{"compound": "IrRh2", "space_group": "P-3m1", "method": "vdW-DF2", "density of states N(E) averaged over approximately EF ± 0.2 eV [states/eV per atom]": 1.483, "average Fermi velocity [10⁵ m/s]": 4.528}
{"compound": "In7Sn2", "space_group": "P-31m", "system": "(11-20) in-plane biaxial strain of +0.8%", "method": "WC", "remark": "doubtful", "density of states N(E) averaged over approximately EF ± 0.2 eV [states/eV per atom]": 0.458}
{"compound": "Ta2NbCN2", "space_group": "Pm", "system": "+3% shear, axes [100] and [010]", "method": "HISS+SOC", "density of states N(E) averaged over approximately EF ± 0.2 eV [states/eV per atom]": 0.163, "E(ε) − E(0) [meV atom⁻¹]": 5.652, "shear component of the stress tensor [GPa]": 5.222}
{"compound": "Au5Ag", "space_group": "P-62m", "system": "+0.75% shear, axes [0001] and [11-20]", "method": "PBEsol", "density of states N(E) averaged over approximately EF ± 0.2 eV [states/eV per atom]": 0.292, "E(ε) − E(0) [meV atom⁻¹]": 0.077, "shear component of the stress tensor [GPa]": 0.199}
{"compound": "YB2C2", "space_group": "P4/mbm", "method": "r2SCAN", "density of states N(E) averaged over approximately EF ± 0.2 eV [states/eV per atom]": 0.173}
{"compound": "LuZr3In2", "space_group": "P-3m1", "system": "on the lattice of HfZr3In2", "method": "r2SCAN-L", "density of states N(E) averaged over approximately EF ± 0.2 eV [states/eV per atom]": 0.911}
{"compound": "MgCu4Te2Se3", "space_group": "P1", "method": "AM05", "density of states N(E) averaged over approximately EF ± 0.2 eV [states/eV per atom]": 0.670}
{"compound": "Pd2Tl3", "space_group": "P-3m1", "system": "-2.4% biaxial strain parallel to (10-10), zero out-of-plane strain", "method": "TM", "density of states N(E) averaged over approximately EF ± 0.2 eV [states/eV per atom]": 0.277, "E(ε) − E(0) [meV atom⁻¹]": 17.37, "avg. in-plane stress (+ = tension) [GPa]": -5.640}
{"compound": "BaTlSe6I", "space_group": "P-6m2", "method": "r2SCAN+rVV10", "remark": "doubtful", "density of states N(E) averaged over approximately EF ± 0.2 eV [states/eV per atom]": 0.274}
{"compound": "Ti2RuAl5", "space_group": "Cmmm", "method": "optB88-vdW", "density of states N(E) averaged over approximately EF ± 0.2 eV [states/eV per atom]": 0.659}
{"compound": "A15 Mo3Sn", "space_group": "Pm-3n", "method": "r2SCAN", "density of states N(E) averaged over approximately EF ± 0.2 eV [states/eV per atom]": 0.554}
{"compound": "Ge7C", "space_group": "Amm2", "system": "(001) in-plane biaxial strain of +1.6%", "method": "PBEsol+D3(BJ)", "density of states N(E) averaged over approximately EF ± 0.2 eV [states/eV per atom]": 0.144, "E(ε) − E(0) [meV atom⁻¹]": 3.825, "avg. in-plane stress (+ = tension) [GPa]": 1.960}